According to ωB97M-V/C-PCM//B3LYP-D4, the aqueous cleavage of the Si-N bond of Si(NH2)3-NH2 (a cluster model of silicon nitride) by H3PO4 (4 further explicit waters, etchant at 1 mol/L, associative path) (remark: this method missed its lab check; ωB97M-V's Si-N barriers are far below those from measured etch rates) has a ΔG‡ at 25 °C (maximum rise in G from the reactants or any prior minimum) of 56.8 kJ mol⁻¹ and a base-10 logarithm of the per-bond Eyring rate in s⁻¹ at 25 °C and an etchant concentration of 1 mol L⁻¹ of 2.8.
According to LDA, a SrTiO3-based perovskite alloy with 3 Nd on the Sr sublattice and 3 Al on the Ti sublattice per 8 formula units (single SQS, zero stress, space group P1, pseudocubic axes with a ≤ b ≤ c) (remark: not checked against measurements; omits the quantum motion that keeps real SrTiO3 non-polar; includes local shifts around the defects) has a mean Ti polar displacement along the a axis of 0.000 Å, an average polar shift of Ti in the b direction of 0.004 Å and an average polar displacement of Ti along c of 0.007 Å.
At the TASK on r2SCAN+rVV10 geometries level, a ferroelectric Pca2_1 HfO2(001) film sandwiched between Mo(110) electrodes under short-circuit conditions (N = 8 cation planes, bcc Mo electrodes strained to the film lattice, abrupt monodomain model, P from the cubic (Fm-3m) fluorite reference, top interface modified by −1/2 O and +1/2 N per outermost cation, P toward the top interface) (remark: not checked against measurements) shows a shift in the top-electrode electron injection barrier, referenced to the stoichiometric interface of -0.95 eV.
According to HSE06, a Ge–Hf defect pair (Ge_Al–Hf_Al) in α-Al2O3 (R-3c) (charge -1, spin 1/2, about C3 symmetry, nucleus: Ge with 3 O at 2.01 Å, part of the defect and with the most spin) has a nuclear quadrupole coupling constant CQ of ⁷³Ge of 145 MHz, a η of 0.00, a Voronoi spin population of the atom of 0.448 electrons, a net s-electron spin within the atom's projector augmented-wave sphere of 0.054 electrons, a p-orbital spin population in the atom's PAW sphere of 0.263 electrons and a d-orbital spin population in the atom's PAW sphere of 0.004 electrons.
At the HSE06 on r2SCAN+rVV10 geometries level, an antiparallel heterostructure with CdI2-type ZnCl2 as the upper layer and PtS2 as the lower layer, AbC BaC stacked (site order bottom to top, uppercase = anion, coherently strained layers) (remark: not checked against measurements) shows a valence band edge vs. the vacuum level above the top surface (at 0.50 of the way along Γ→K) of -6.935 eV, a layer-projected weight of the valence band maximum (VBM) on layer 1 from the bottom of 99 %, a layer-projected weight of the valence band maximum (VBM) on layer 2 from the bottom of 1 %, a CBM energy vs. the upper vacuum level (at 0.46 of Γ→M) of -4.254 eV, a layer-projected weight of the conduction band minimum (CBM) on layer 1 from the bottom of 99 % and a layer-projected weight of the conduction band minimum (CBM) on layer 2 from the bottom of 1 %.
At the ωB97M-V/SMD//B3LYP-D4 level, the aqueous cleavage of the Si-Sb bond of Si(OH)3-SbH2 (a cluster model of antimony-doped silicon) by water (associative route in pure H₂O, 3 explicit waters in addition to the reactants) (remark: this method missed its lab check) shows a ΔG of the product complex vs. separated reactants (25 °C) of -69.8 kJ mol⁻¹.
According to HISS, a Ga vacancy near the interface of Al2O3 on In0.5Ga0.5As(110) (9.1 Å into the In0.5Ga0.5As from interface 2, the lower (110) face of In0.5Ga0.5As against Al2O3, at a site bonded to 4 As) (remark: one site in one model; a metastable level in HSE06; the same calculation in HSE06 missed its lab check) has a thermodynamic charge transition level ε(-1/-2) referenced to the In0.5Ga0.5As valence band maximum of 0.36 eV and a thermodynamic charge transition level ε(-2/-3) referenced to the In0.5Ga0.5As valence band maximum of 0.61 eV.
According to HSE06 on r2SCAN geometries, a Ga atom (bonded to 5 O; to 6 O without the defect; 2.77 Å from the defect) at interstitial H (charge +1; as a hydroxyl; nearest metals Ga at 2.4 Å, Ga at 2.8 Å, Ga at 2.8 Å, Zn at 2.8 Å and Ga at 2.9 Å) in amorphous oxide with a metal composition of In:Ga:Zn = 1:2:1 (remark: such values missed their lab check; a learned potential made the glass; includes a lasting rearrangement of the glass) has a C_Q (e²qQ/h) of ⁷¹Ga of 16.0 MHz.
At the r2SCAN level, an added Zn atom in Ta2N (P-31m) (kick-out configuration on an N site) shows a q_Bader(Zn) of -1.19 e, an atomic magnetic moment of zinc of 0 μB, a trace of the relaxation volume tensor of 16.9 Å³, a minimum Zn-Ta distance of 2.35 Å and a minimum Zn-N distance of 2.65 Å.
At the HSE06 (relaxed in HSE06) level, interstitial H in amorphous In-W oxide (In:W = 14:1) (156-atom sample no. 5, Fermi level at the conduction band minimum, against ½H2) (remark: a learned potential made the glass; not checked against measurements) shows a ΔEf of the most stable configuration among the sites, q = +1 of -1.49 eV, an energy of formation at the most favourable site (charge -1, only the hydride included at -1) of 0.93 eV and a formation energy at the energetically preferred site for a hydroxyl beside a pair of trapped electrons, net charge -1 of 0.11 eV.
At the r2SCAN+rVV10 level, antipolar o-Hf0.5Zr0.5O2 (Pbca) with 3.12% anion-site N doping compensated by V_O on 1.56% of O sites (on a (111) polar-phase template at +2% epitaxial strain, in its own energetically favored orientation, one Hf16Zr16O61N2 quasirandom configuration) shows a volume per cation of 34.24 Å³ and a half the trace of the in-plane stress tensor (tensile positive) of 8.1 GPa.
According to HISS, a W substitutional on Hf (W_Hf) in o-HfO2 (Pca21) (spin magnetic moments of 0 and 1 μB in charge states -4 and -5, respectively) (remark: one charge is never the lowest (negative U); an unsure charge correction; such values missed their lab check) has a vertical absorption energy for exciting an electron from the defect at charge -5 to the conduction band of 1.50 eV and a vertical PL energy, valence band hole captured by the defect at q = -5 of 5.47 eV.
At the LAK on r2SCAN geometries level, an O atom (bonded to 3 Ga at 1.81 to 2.06 Å) in non-crystalline In-Ga oxide of metal composition In:Ga = 1:5 (quenched structure 3, no defects) (remark: such values missed their lab check; a learned potential made the glass) shows an oxygen-17 quadrupolar coupling C_Q of 4.76 MHz.
At the r2SCAN on r2SCAN+rVV10 geometries level, the reaction Si-O + NH3 → Si-NH2 + H-O of one molecule with one Si-O bond in amorphous HfSiO4 (at one 1.6 Å bond picked for a low transition state, with the attacked Si bonded to 4 O, and the leaving O to 2 Si at an angle of 130° to the bond) (remark: barely checked against measurements; a learned potential made the glass; other bonds change too; probably about 0.2 eV too low, to judge by coupled cluster on molecules; the search is unsure in glasses with a metal; includes the molecule's move from another atom, where it may react more easily; the attacked bond doesn't fully break) shows a barrier height from the molecule's lowest-energy configuration adjacent to the bond of 1.53 eV.
At the RPBE//rev-vdW-DF2 level, the reaction TaF5* → TaF4* + F* on Si-terminated TaSi2(10-12) precovered with 15.7 F per nm² (1.53 nm² cell) (remark: the surface itself rearranges; the layer rearranges into a lower form than its reference; an adsorbed state may be short-lived; it may split as it lands; the layer has a lower arrangement that the search missed; counts from the reactant's rearranged layer; the search may have missed a lower arrangement of the layer; may include a further rebuilding of the surface; the reactant is unbound in this method, so this means little) shows an activation energy from the adsorbed reactant of 0.57 eV.
According to r2SCAN molecular dynamics, a recoiling Si atom in SiO2 (α-quartz type, 4-fold O coordination, 180 atoms per supercell, 0 K, a single 35.7 eV knock-on event about 3° off [10-10], at 50° to the vector to a bonded atom, aimed 1.0 Å wide of the O atom 4.0 Å downrange) has a kinetic energy of the primary knock-on atom at 37.56 fs of 0.18 eV, a kinetic energy of the primary knock-on atom at 56.36 fs of 2.51 eV, a kinetic energy of the primary knock-on atom at 82.23 fs of 0.94 eV, a kinetic energy of the primary knock-on atom at 124.34 fs of 0.86 eV, a kinetic energy of the primary knock-on atom at 185.31 fs of 0.03 eV and a kinetic energy of the primary knock-on atom at 276.85 fs of 0.06 eV.
At the PBEsol level, a lone Co adatom on the Cr-alloyed Ta(110) surface, with Cr in 25% of top-layer sites (remark: functionals disagree on its spin; the added element's arrangement is assumed) shows an energy change on exchange with a surface atom of 0.043 eV.
At the r2SCAN with a full core hole level, an O atom (neighbours Zn at 1.92 Å (which has 4 O), In at 2.10 Å (4 O), In at 2.14 Å (5 O), Zn at 2.27 Å (5 O)) in amorphous In-Ga-Zn oxide (In:Ga:Zn = 1:1:4) (defect-free, quenched sample 5, 1 eV broadening, energy scale calibrated to ZnO's measured peak) (remark: such values missed their lab check; a learned potential made the glass) shows an onset energy of the oxygen K-edge NEXAFS spectrum at the 0.25 Mb level of 531.88 eV, a center of gravity of the O K-edge absorption from 528 to 548 eV of 538.40 eV, a X-ray absorption peak energy Ep (O K edge, 1st of 4 peaks) of 533.1 eV, a position of the 2nd of 4 oxygen K-edge absorption peaks of 535.6 eV, an O K-edge photoabsorption peak location (no. 3 of 4) of 541.0 eV and an O K-edge XAS peak position (4th of 4 peaks) of 545.7 eV.
According to transition-state theory on HSE06-D3(BJ) on r2SCAN+rVV10 geometries, one He atom on free-standing monolayer h-BN with a divacancy (remark: not checked against measurements; rough, by a factor of ten or more; no tunnelling) has a log10 of the crossing frequency in s⁻¹ through a single pore from the gas at 1 bar, 25 °C of -19.3 and a log10 of the crossing frequency in s⁻¹ through a single pore from the gas at 1 bar, 400 °C of -4.8.
At the PBEsol level, La-substituted polar orthorhombic ZrO2 with La on 6.25% of cation sites and 1.56% of the O sites vacant to compensate it ((001) thin film, in-plane biaxial strain 0%, one Zr30La2O63 quasirandom supercell, homogeneous ferroelectric switching along the polar/spacer layer-exchange path) (remark: not checked against measurements) shows a polarization reversal barrier of 30.4 meV per formula unit, a total energy change on polarization reversal with the dopant configuration frozen of 21.1 meV per formula unit and a spontaneous polarization Ps (half the switched charge along c) of 38.9 μC/cm².
According to HSE06, Br hopping between interstitial positions in AlAs (path: the lowest for long-range travel, charge +1) (remark: not checked against measurements) has a barrier height for migration of 1.25 eV, a migration volume ΔVm = ∂Em/∂P of 4.9 Å³, a strain derivative of the migration barrier for biaxial strain in the (001) plane (tensile positive), minimum over orientations of -70 meV/%, a highest slope of migration energy vs. tensile biaxial strain in the (001) plane among hop orientations of 67 meV/%, a lower limit over orientations of the slope of hopping barrier versus tensile strain, uniaxial loading along [110] of -38 meV/% and a highest change in migration barrier per unit tensile strain over all orientations, uniaxial stress along [110] of 33 meV/%.
At the RPBE-D3(0) on r2SCAN+rVV10 geometries level, one H2 molecule on free-standing pristine monolayer 1H-WS2 (remark: r2SCAN+rVV10 missed its lab check on the few such cases measured; bonds of the sheet break open; one such state, which may not be the lowest) shows a dissociative adsorption energy E_ads,diss, referenced to the gas-phase molecule of 2.82 eV.
According to r2SCAN, an O atom (bonded to 3 Ga; 3.62 Å from the defect) at an O vacancy with one H 2.4 Å away (charge -1; as H on metal; the missing O was bonded to 4 Ga; the metals nearest to the vacant site are Ga at 1.2 Å, Ga at 1.5 Å, Ga at 3.2 Å, Ga at 3.4 Å and Ga at 3.4 Å) in amorphous-phase Ga2O3 (remark: such values missed their lab check; a learned potential made the glass; metals trap two of the electrons) has an oxygen-17 quadrupolar coupling C_Q of 4.33 MHz and a quadrupole asymmetry parameter η of 0.43.
At the binary-encounter-Bethe (BEB) theory on Hartree-Fock orbitals with an ωB97M-V threshold level, gaseous AlH3(PMe3) (name: trihydrido(trimethylphosphine)aluminium) (remark: this method missed its lab check) shows a maximum total electron-impact ionization cross section of 16.2 Å².
According to harmonic transition-state theory on r2SCAN+rVV10//rev-vdW-DF2, the reaction CH3OH* → CH2OH* + H* on Rh(211) precovered with 5.6 Cl per nm² (1.07 nm² cell) (remark: the same calculation in rev-vdW-DF2 missed its lab check on clean surfaces' barriers; the barrier may be too high, as the path starts above the reactants' lowest state; any barrier to entering the layer is left out; the slab's lower magnetic state isn't used) has a log10 γ (reaction probability per gas-phase collision with the surface, no blocking by the layer, 300 °C) of -1.9.
At the PBEsol (partly with r2SCAN force constants) + T-matrix and Boltzmann transport level, a H substitutional on Sb (H_Sb) in GaSb (1×10²⁰ cm⁻³ neutral defects, hydrogen relaxed off-site into a vacancy–interstitial-like configuration) (remark: the same calculation in r2SCAN missed its lab check; from a small supercell, whose images affect the defect strongly; the host's gap nearly or wholly closes in this functional; rough, as an atom is too loosely held to be harmonic) shows a defect contribution to the mean phonon scattering rate at 0.5 THz of 2.7 ns⁻¹, a defect contribution to the mean phonon scattering rate at 1 THz of 110 ns⁻¹, a defect contribution to the mean phonon scattering rate at 1.5 THz of 89 ns⁻¹, a defect contribution to the mean phonon scattering rate at 2 THz of 110 ns⁻¹ and a defect contribution to the mean phonon scattering rate at 3 THz of 160 ns⁻¹.
According to HSE06 on r2SCAN geometries, an O atom (bonded to 4 In; 3.49 Å from the defect) at interstitial H (charge +1; as a hydroxyl; nearest metals Zn at 2.5 Å, In at 2.8 Å, In at 2.9 Å, In at 3.0 Å and In at 3.0 Å) in amorphous oxide with a metal composition of In:Ga:Zn = 10:1:1 (remark: such values missed their lab check; a learned potential made the glass; the structure isn't a minimum in HSE06; includes a lasting rearrangement of the glass) has an oxygen-17 quadrupolar coupling C_Q of -3.20 MHz.
According to r2SCAN-D4/SMD//B3LYP-D4, the aqueous cleavage of the Sn-O bond of Sn(OH)3-OSn(OH)3 (a cluster model of SnO2) by HF2⁻ (6 further explicit waters, etchant at 1 mol/L, a path on which the metal first binds the new group) (remark: this method missed its lab check; no saddle was found, so a constrained structure stands in for it; includes the metal's uptake of water; the metal may hold too few waters; forms with a further bridge, which can be much lower, were left out) has a ΔG(TS4) vs. separated reactants (Sn–O cleavage, 25 °C) of -121.4 kJ mol⁻¹.
According to ωB97M-V/SMD//B3LYP-D4 with no outer waters, the aqueous conversion of [Sc(H3SiO4)2(H2O)4]⁺ (octahedral, singlet, ligand bound by 2 O, protonated at O ×6) to [Sc(H3SiO4)2(H2O)5]⁺ (pentagonal bipyramidal, singlet, ligand bound by 2 O, protonated at O ×6) (balanced by liquid water; ligand, in any protonation state: silicate) (remark: not checked against measurements) has a standard free energy change ΔG° at 25 °C of 17.5 kJ mol⁻¹.
According to rev-vdW-DF2, the reaction TaCp2* → Ta(cyclo[CCHCHCHCH])(Cp)* + H* on N-terminated ε-TaN(10-11) (remark: this method missed its lab check; the barrier may be too low, as DFT didn't follow the whole path; the barrier may be far too high, as the path may not begin at the reactant's lowest pose) has an activation energy from the adsorbed reactant of 0.57 eV.
At the r2SCAN level, an O atom (bonded to 3 In and 1 Ga; 3.40 Å from the defect) at an O vacancy with one H 3.4 Å away (charge -1; as H on metal; the missing O was bonded to 1 In, 1 Ga and 2 Zn; the metals nearest to the vacant site are In at 1.4 Å, In at 2.1 Å, In at 2.1 Å, Zn at 3.0 Å and Ga at 3.4 Å) in amorphous oxide with a metal composition of In:Ga:Zn = 4:2:3 (remark: such values missed their lab check; a learned potential made the glass; metals trap two of the electrons, and in HSE06 such forms are almost never as stable as charge +1; the sign means little, as η is near 1) shows an oxygen-17 quadrupolar coupling C_Q of -1.45 MHz and a quadrupole asymmetry parameter η of 0.90.
At the r2SCAN level, Bi-doped Σ13 (431)[-111] symmetric tilt grain boundary in bcc Mo (one solute per 1.01 nm² of boundary area) (remark: not checked against measurements) shows a surface binding energy of the solute relative to a substitutional site in bulk Mo, negative for binding, at the most stable site on either fracture surface of -4.67 eV.